Computed values

r2SCAN+D3(BJ) run on TiNb2MoS8 (space group Imm2), P = 1.5 GPa finished: maximum first-shell bond length around niobium = 2.459 Å, dilatation ΔV/V = -3.091 %
r2SCAN+D3(BJ) run on Cu2S3 (space group R-3m) finished: mass per unit volume = 5.060 g/cm³, mean nearest-neighbour (NN) spacing = 2.344 Å, unit-cell parameter a = 3.435 Å, c-axis length = 21.52 Å, average distance from the S site to its first coordination shell = 2.385 Å